{"formula": "anatase TiO2 co-doped with 4 Al and 4 Sb on Ti sites per 8 formula units", "case": "lowest-energy configuration found, relaxed to zero stress, space group P2/c, parent anatase axes with a ≤ b", "xc": "DFT-LDA", "remark": "the same calculation in r2SCAN+rVV10 missed its lab check", "soft-mode frequency along a [cm-1]": 309, "soft-mode frequency along b [cm-1]": 309, "soft-mode frequency along c [cm-1]": 242, "soft-mode share of the ionic permittivity along a": 0.19, "soft-mode share of the ionic permittivity along b": 0.19, "soft-mode share of the ionic permittivity along c": 0.12}
{"formula": "low-density amorphous InGaZnO4 (5.24 g/cm³)", "case": "O atom (bonded to 3 In; 3.37 Å from the defect) at interstitial H (charge -1; as a hydroxyl; nearest metals In at 2.5 Å, In at 2.7 Å, Zn at 2.8 Å, In at 2.8 Å and In at 3.1 Å)", "xc": "r²SCAN", "remark": "such values missed their lab check; a learned potential made the glass; metals trap two of the electrons, and in HSE06 such forms are almost never as stable as charge +1; includes a lasting rearrangement of the glass", "quadrupole coupling C_Q of ¹⁷O [MHz]": 4.58, "field-gradient asymmetry η": 0.43}
{"formula": "W(110) (clean surface)", "case": "C atom (in C3H9Si; bonded to 3 H and Si) of reacted SiHMe3 (split into C3H9Si (on W) and H (on W)), adsorbed at an areal density of 0.88/nm²", "xc": "RPBE ΔSCF on r2SCAN+rVV10 geometries", "remark": "its lab check passed, but had no case like this; other products may be lower", "core-level C 1s binding energy (from the Fermi level, calibrated to one measured line) [eV]": 283.84}
{"formula": "gas-phase reaction P(NEt2)3 → P(NHEt)(NEt2)2 + C2H4", "xc": "ωB97M-V//PBE0-D3(BJ)", "remark": "not checked against measurements", "reaction enthalpy at 298 K [kJ/mol]": 75.8, "Gibbs energy of reaction at 298 K and 1 bar [kJ/mol]": 22, "Gibbs energy of reaction at 500 K and 1 bar [kJ/mol]": -15, "Gibbs energy of reaction at 700 K and 1 bar [kJ/mol]": -52}
{"formula": "Pb2ZrTiO6", "sg": "R3m", "case": "Cu on Ti's site, with the pure elements as reservoirs", "xc": "rev-vdW-DF2 with HSE06 band edges", "remark": "not checked against measurements", "formation energy with Fermi level in mid gap [eV]": 7.91, "most stable charge with Fermi level in mid gap [e]": -2}
{"formula": "face-centered cubic iridium", "case": "diffusion of interstitial C, path: the lowest for long-range travel", "xc": "r²SCAN", "remark": "the same calculation in PBEsol missed its lab check", "migration volume (positive if pressure raises the barrier) [Å³]": 2.7, "slope of the migration barrier with tensile biaxial strain in the (111) plane (minimum over orientations) [meV/%]": -298, "slope of the migration barrier with tensile biaxial strain in the (111) plane (maximum over orientations) [meV/%]": -27, "slope of the migration barrier with tensile strain under uniaxial stress along [100] [meV/%]": -28}
{"formula": "electron-induced heterolytic cleavage NH2Br → NH2⁺ + Br⁻ in the gas phase", "xc": "ωB97M-V//ωB97X-D3(BJ)", "remark": "not checked against measurements", "thermochemical threshold energy at 0 K [eV]": 9.98}
{"formula": "gas-phase dissociative ionization e⁻ + InMe2(SMe) → InMe(SMe)⁺ + CH3 + 2 e⁻", "xc": "ωB97M-V//ωB97X-D3(BJ)", "remark": "not checked against measurements", "thermochemical threshold energy at 0 K [eV]": 9.02}
{"formula": "Ni diffusion along the Σ5 (001) twist grain boundary in fcc Cu", "xc": "RPBE", "remark": "the same calculation in r2SCAN missed its lab check", "migration barrier of the pair of substitutional Ni and a vacancy on Cu sites (along [310]) [eV]": 0.44, "migration barrier of the pair of substitutional Ni and a vacancy on Cu sites (along [-130]) [eV]": 0.46}
{"formula": "an isolated pair of neutral C and Sr atoms", "case": "lowest electronic state found, spin-unrestricted", "xc": "scalar-relativistic r2SCAN", "net number of unpaired spins (1.6 Å apart)": 0.00, "net number of unpaired spins (1.8 Å apart)": 2, "net number of unpaired spins (2 Å apart)": 4}
{"formula": "OH-functionalized 4H-SiC(0001) with one group on each top-layer Si atom", "case": "reaction O-H* + MoF6 → O-MoF5* + HF, A = 0.98 nm² per cell", "xc": "r2SCAN+rVV10", "remark": "on the hexagonally stacked one of this polytype's two terraces", "H-F distance at the transition state (a bond that the reaction forms) [Å]": 0.97, "Mo-O distance at the transition state (a bond that the reaction forms) [Å]": 1.85, "O-H distance at the transition state (a bond that the reaction breaks) [Å]": 1.54, "Mo-F distance at the transition state (a bond that the reaction breaks) [Å]": 2.73, "lower bound on the transition state's imaginary frequency [cm-1]": 107, "zero-point correction to the transition-state energy (relative to the separated reactants) [eV]": 0.00}
{"formula": "co-substituted layered hexagonal Al0.67Sc0.33N (no buckling allowed) with Mg at a cation fraction of 2.08% and O at an anion fraction of 2.08%", "case": "fully relaxed, single Al31Sc16MgN47O SQS", "xc": "DFT-LDA", "remark": "not checked against measurements", "lattice constant a [Å]": 3.411, "lattice constant c [Å]": 4.232}
{"formula": "the aqueous cleavage of the Si-N bond of Si(NHSiH3)2F-NHSiH3 (a cluster model of silicon nitride) by water (helped by HF)", "case": "3 further explicit waters, etchant at 1 mol/L, an alternative to the lowest path found, associative path", "xc": "LC-ωPBE-D3(BJ)/SMD//B3LYP-D4", "remark": "this method missed its lab check; ωB97M-V's Si-N barriers are far below those from measured etch rates", "Gibbs energy barrier at 25 °C (largest rise from the reactants or any minimum reached first) [kJ/mol]": 61.6}
{"formula": "hydroxylated m-ZrO2(-111) slab with 4.5 bridge-bonded OH per nm² of surface", "case": "O atom (bonded to H and C, and to Zr of the surface; donating an H bond to O) of intact adsorbed hexafluoroacetylacetone (enol), adsorbed at an areal density of 0.75/nm²", "xc": "PBEsol ΔSCF on r2SCAN+rVV10 geometries", "remark": "not checked against measurements; at best metastable, as a reacted form is lower; a bond of the surface opens", "core-level O 1s binding-energy shift (relative to O bonded to H and C in gaseous Hhfac) [eV]": -2.36}
{"formula": "amorphous indium gallium zinc oxide with an atomic ratio of In:Ga:Zn = 4:2:3", "case": "In atom (bonded to 5 O; 3.70 Å from the defect) at an O vacancy holding one H (charge +1; as H on metal; the missing O was bonded to 1 In, 1 Ga and 2 Zn; nearest metals Zn at 1.8 Å, Zn at 2.1 Å, In at 2.5 Å, Ga at 2.9 Å and Zn at 3.4 Å)", "xc": "r²SCAN", "remark": "such values missed their lab check, which had only other elements; a learned potential made the glass; the sign means little, as η is near 1", "quadrupole coupling C_Q of ¹¹⁵In [MHz]": 148, "field-gradient asymmetry η": 0.94}
{"formula": "In-Ga-O in the amorphous phase (In:Ga at. ratio 3:1)", "case": "O atom (bonded to 3 In; 3.82 Å from the defect) at interstitial H (charge -1; as a hydroxyl; nearest metals In at 2.6 Å, Ga at 2.6 Å, In at 2.8 Å, In at 2.8 Å and In at 3.1 Å)", "xc": "LAK on r2SCAN geometries", "remark": "such values missed their lab check; a learned potential made the glass; it may ionize in a larger cell; metals trap two of the electrons, and in HSE06 such forms are almost never as stable as charge +1; includes a lasting rearrangement of the glass", "quadrupole coupling C_Q of ¹⁷O [MHz]": 2.40}